Calculated properties

1. gaseous Zr(NMe2)(OH)3, name: (dimethylamido)trihydroxozirconium: binary-encounter-Bethe (BEB) theory on Hartree-Fock orbitals with an ωB97M-V threshold (remark: not checked against measurements; Hartree-Fock's electronic state may differ from DFT's) electron-impact ionization rate coefficient (Maxwellian electrons, kT = 2 eV) 4.9e-16 m³/s, electron-impact ionization rate coefficient (Maxwellian electrons, kT = 3 eV) 3.3e-15 m³/s, electron-impact ionization rate coefficient (Maxwellian electrons, kT = 5 eV) 2e-14 m³/s, electron-impact ionization rate coefficient (Maxwellian electrons, kT = 10 eV) 1.1e-13 m³/s
2. α-Ga2O3 (space group R-3c), Ti substitutional on Ga (Ti(Ga)), defect charge of +1: r2SCAN meta-GGA distance from Ti to O (the 3 nearest O) 1.89 Å, stretching force constant between Ti and O (the 3 nearest O) 9.9 eV/Å², distance from Ti to O (the 4th to 6th nearest O) 2.07 Å, stretching force constant between Ti and O (the 4th to 6th nearest O) 2.3 eV/Å²
3. chlorinated α-Al2O3(0001), with 5.1 terminal Cl and 5.1 bridging OH per nm², etch step *AlCl + *OH + HF(g) + HF(g) → *AlCl-F + HF(g) + H2O(g) (HF turning OH into H2O, with a second HF as the proton's relay), 1.37 nm² cell: HSE06-D3(BJ)//r2SCAN+rVV10 (remark: not checked against measurements; the product is barely a minimum) reverse barrier (from the adsorbed products) 0.03 eV
4. tBuCOOH adsorbed on 4H-SiC(0001), with one OH on each top Si atom, not dissociated, surface concentration 1.02E14 cm-2: rev-vdW-DF2//r2SCAN+rVV10 (remark: not checked against measurements; an idealized termination) adsorption energy (negative if bound) -0.67 eV
5. the reaction Al(CH3)I2* → AlI2* + CH3* on Cu(111): rev-vdW-DF2 (remark: this method missed its lab check) activation barrier from the adsorbed reactant 1.26 eV, energy of the transition state relative to the gas-phase reactant -0.98 eV
6. AlN, Sn substitutional on Al (Sn(Al)), defect charge +1, conc. 1E20 cm-3, w/o free-carrier scattering, directional avg.: HSE06 (partly with r2SCAN force constants) + T-matrix and Boltzmann transport (remark: the same calculation in r2SCAN missed its lab check on dopants that give free carriers; the defect's scattering is probably a little low) reduction of the lattice thermal conductivity at 300 K 60 %, added thermal resistivity at 300 K 4.4 m K/kW
7. bare monoclinic HfO2(001) substrate, ordered monolayer of the alcohol C12H26O (R-OH → RO* + H*, R = dodecyl, H* on a surface anion): optB88-vdW on rev-vdW-DF2 geometries (remark: not checked against measurements; a small difference, which magnifies errors; at one density or more, includes a rearrangement of the surface) reaction energy per added molecule (on going from 2.53 to 3.79 per nm², negative if favourable) -3.4 eV
8. interstitial O segregated to the (112)[1-10] STGB of C11b-structured WSi2, one impurity atom per 0.82 nm²: r2SCAN meta-GGA (remark: not checked against measurements) segregation energy from an interstitial site in bulk WSi2 (negative if bound) (most stable site) -2.02 eV
9. reaction 3 Mo(PF3)6(g) + SiH3N(CH3)2(g) → Mo3Si(s) + 18 PF3(g) + CH3NCH2(g) + 2 H2(g): ωB97M-V with measured sublimation enthalpies and rev-vdW-DF2's formation energy of the solid (remark: this method missed its lab check) reaction enthalpy at 298 K 6.70 eV
10. gaseous RuH(PF3), name: hydrido(trifluorophosphine)ruthenium: ωB97M-V//ωB97X-D3(BJ) (remark: not checked against measurements; spin-contaminated) vertical electron affinity 0.73 eV
11. F/Si(100)-(2×1) with F-Si-Si-F dimers, etch step (*Ge)(*Si)SiF2 + F2(g) → (*Ge)SiF3 + *SiF (F2 breaking the Si-Si back bond; once the site has reacted with 1 F2; Ge in place of one of the site's Si neighbours), in-plane cell area of 1.18 nm²: r2SCAN+rVV10 change in the cell's outward dipole (after the step, with any gaseous product gone, from the surface before the step) -0.04 e Å
12. Ru (space group P63/mmc), W solute: RPBE on r2SCAN geometries (remark: the same calculation in r2SCAN missed its lab check on differences between solutes) equilibrium activation energy of diffusion by vacancies, from its most stable site 4.78 eV